DFT results

r2SCAN predicts that a Ga atom (bonded to 4 O; 2.16 Å from the defect) at an O vacancy (charge +2; the missing O was bonded to 1 In, 1 Ga and 1 Zn; nearest metals Ga at 2.2 Å, In at 2.3 Å, Zn at 2.3 Å, Zn at 2.7 Å and Zn at 3.2 Å) in a-InGaZnO4 model prepared by cooling at 3 K/ps (remark: not checked against measurements; a learned potential made the glass; without the cell's charged background, about 0.2 eV higher per unit of positive charge; with the core hole its sign may differ) has an initial-state Ga 1s core-level binding energy shift relative to the Ga average in the defect-free film of 0.67 eV and a Ga 1s binding energy shift in the initial-state approximation, relative to the same atom without the defect of 0.67 eV.